First-principles data

Mo2CoB2 in Immm, (100) surface, 11.0 Å film; GGA-PBEsol; E_surf 4.3 J m⁻²
W4MoSi10 in C2/m, No. 12; r²SCAN; density of states N(E) averaged over approximately EF ± 0.4 eV 0.097 states/eV per atom
LaBiO2Se in P21/m, No. 11, (010) surface, 8.1 Å film; r2SCAN+D4; theoretical band gap Eg 2.6 eV
Sr3Al2Hf3O12 in R3, No. 146, neutral Va_Al center (site 2 of 2), 40-atom cell, from the pure elements; MACE-MPA-0 (machine-learned potential); formation enthalpy 8.3 eV
Nb4Mo in I4/m, No. 87, (110) surface, 10.3 Å film; r²SCAN; workfunction 3.7 eV
Ca2CdAs2 in Cmc21, No. 36; GAM (remark: doubtful: it includes the strain energy of another functional's geometry); ΔEf -0.5 eV atom⁻¹
Pb4S3Se in P21/m, No. 11; MS0 (remark: doubtful); harmonic mean of the directional hole effective masses 0.134 mₑ
In2Al5GaSe4S4 in Cm; PET-OMAD-S+D3(BJ) (machine-learned potential); incompressibility 40 GPa